Task: estimate the DFT-HSE06 result for V2PbBa3O8 [#38] (remark: doubtful: it includes the strain energy of another functional's geometry).
Answer: Ba2VO4–Pb2VO4 mixing energy (I4/mmm endmembers as reference) -11.19 meV per atom